reaction MoH2Cp2* → MoH2(Cp)* + (Cp)* on Mo(110) precovered with 11.4 H per nm², slab area 1.75 × 10⁻¹⁴ cm² per cell; RPBE//rev-vdW-DF2 (remark: the clean surface was searched harder than the layer; the clean surface's value is doubtful; the top lies below the separated reactants or products); energy of the transition state less that on the clean surface, both relative to the gas: 1.11 eV